Formula  Space group  System  Functional  Remark  Result
HgAl2Po4  I-4  +1% biaxial strain in the (001) plane  PBEsol  -  V/N 34.6 Å^3/atom
monoclinic tungsten sulfoselenide (WSeS)  No. 12  -  HSE06+D3  -  relative energy taking the C2/m atomic ordering with 65% unlike-species pairs as zero 11.33 meV/atom
Fe5Pt2PdNi2  P4/mmm  -2.4% biaxial strain in the (100) plane  MACE-MPA-0 (machine-learned potential)  -  V/N 12.8 Å^3/atom
PtRhCo8  P4/m  +3% biaxial strain in the (001) plane  r2SCAN  doubtful  elastic strain energy 8.407 meV/atom